r2SCAN meta-GGA predicts that Tl2ZnSiO4 (R3) has a mass density of 7.83 g cm⁻³, an E_compound − E_competing phases of 18 meV per atom and an E_coh per atom of 4.56 eV atom⁻¹.

r2SCAN meta-GGA gives Th2Pb2C (P-3m1) a mass density of 11.22 g cm⁻³, an E_coh per atom of 5.31 eV atom⁻¹ and a total DOS at the Fermi energy of 0.769 per eV per atom.

r2SCAN meta-GGA predicts that In6WO12 (R-3) has a mass density of 7.55 g cm⁻³, an E_compound − E_competing phases of 7 meV per atom and an E_coh per atom of 4.91 eV atom⁻¹.

r2SCAN meta-GGA gives Sc2(HPO3)3 (P63/m) a mass density of 2.34 g cm⁻³, an E_compound − E_competing phases of 8 meV per atom and an E_coh per atom of 5.41 eV atom⁻¹.

r2SCAN+U predicts that LiCrGeO4 (Pmc21) has a mass density of 4.92 g cm⁻³. Experiment gives LiCrGeO4 (spinel, Fd-3m) a density of 4.72 g/cm³ (X-ray density).

r2SCAN+rVV10 gives Sr3Ir4Sn4 (I-43m) a mass density of 9.48 g cm⁻³, an E_compound − E_competing phases of -25 meV per atom, an E_coh per atom of 5.13 eV atom⁻¹ and a total DOS at the Fermi energy of 0.69 per eV per atom.

r2SCAN meta-GGA predicts that Na8HgCd3Cl16 (Pm) has a mass density of 3.16 g cm⁻³, an E_compound − E_competing phases of 42 meV per atom and an E_coh per atom of 2.87 eV atom⁻¹.

r2SCAN meta-GGA predicts that ScOF (Pca21) has a mass density of 3.95 g cm⁻³ and an E_coh per atom of 6.64 eV atom⁻¹.

r2SCAN meta-GGA gives Co2Al5 (P63/mmc) a mass density of 4.45 g cm⁻³, an E_compound − E_competing phases of -17 meV per atom, an E_coh per atom of 4.32 eV atom⁻¹ and a total DOS at the Fermi energy of 0.12 per eV per atom. When it is measured, the density is 4.329 g/cm³ (X-ray).

DFT (PBEsol) predicts that LaAu (Cmcm) has a mass density of 10.48 g cm⁻³ and a total DOS at the Fermi energy of 0.65 per eV per atom.

r2SCAN meta-GGA gives RhPbP (P4/nmm) a mass density of 9.46 g cm⁻³, an E_compound − E_competing phases of 210 meV per atom, an E_coh per atom of 4.20 eV atom⁻¹ and a total DOS at the Fermi energy of 0.58 per eV per atom.

r2SCAN meta-GGA predicts that Pb2OF2 (P42/nmc) has a mass density of 8.08 g cm⁻³, an E_compound − E_competing phases of -12 meV per atom and an E_coh per atom of 4.09 eV atom⁻¹. In the lab, Pb2OF2 (P42/nmc) shows a density of 8.16 g/cm³ (single crystal, measured density).

r2SCAN+rVV10 gives PbSnO4 (P2/c) a mass density of 8.53 g cm⁻³, an E_compound − E_competing phases of 13 meV per atom and an E_coh per atom of 4.47 eV atom⁻¹.

r2SCAN meta-GGA predicts that Li2PdO2 (Immm) has a mass density of 4.89 g cm⁻³, an E_compound − E_competing phases of -37 meV per atom and an E_coh per atom of 4.08 eV atom⁻¹. Experiment gives it a density of 4.85 g/cm³ (Li2CuO2 type, single crystal, X-ray density, single-crystal X-ray diffraction).

r2SCAN meta-GGA gives Ba2VN3 (Cmce) a mass density of 5.51 g cm⁻³, an E_compound − E_competing phases of -183 meV per atom and an E_coh per atom of 5.15 eV atom⁻¹.

r2SCAN meta-GGA predicts that LiYPtSn (F-43m) has a mass density of 9.03 g cm⁻³, an E_compound − E_competing phases of -31 meV per atom and an E_coh per atom of 4.65 eV atom⁻¹.

DFT (PBE) predicts that SrAgGe (Pnma) has a mass density of 6.03 g cm⁻³, an E_compound − E_competing phases of 8 meV per atom, an E_coh per atom of 3.05 eV atom⁻¹ and a total DOS at the Fermi energy of 0.62 per eV per atom.

r2SCAN meta-GGA predicts that PtGa3 (Cmcm) has a mass density of 10.07 g cm⁻³, an E_compound − E_competing phases of 26 meV per atom, an E_coh per atom of 4.00 eV atom⁻¹ and a total DOS at the Fermi energy of 0.24 per eV per atom.

r2SCAN+rVV10 gives BaMgPt (P4/nmm) a mass density of 7.46 g cm⁻³, an E_compound − E_competing phases of -33 meV per atom, an E_coh per atom of 4.11 eV atom⁻¹ and a total DOS at the Fermi energy of 0.27 per eV per atom.

r2SCAN meta-GGA gives BaRh4Ge4 (I4/m) a mass density of 8.21 g cm⁻³, an E_compound − E_competing phases of 105 meV per atom, an E_coh per atom of 4.97 eV atom⁻¹ and a total DOS at the Fermi energy of 0.35 per eV per atom.

r2SCAN meta-GGA predicts that NdVO4 (I41/amd) has a mass density of 4.93 g cm⁻³.

r2SCAN meta-GGA gives NaLa (P4/nmm) a mass density of 3.61 g cm⁻³ and an E_coh per atom of 2.47 eV atom⁻¹.

r2SCAN meta-GGA predicts that AcRhSi (P213) has a mass density of 8.56 g cm⁻³, an E_compound − E_competing phases of -92 meV per atom, an E_coh per atom of 5.56 eV atom⁻¹ and a total DOS at the Fermi energy of 0.30 per eV per atom.

r2SCAN meta-GGA predicts that KTl3UO5 (Cm) has a mass density of 8.19 g cm⁻³, an E_compound − E_competing phases of 30 meV per atom and an E_coh per atom of 4.66 eV atom⁻¹.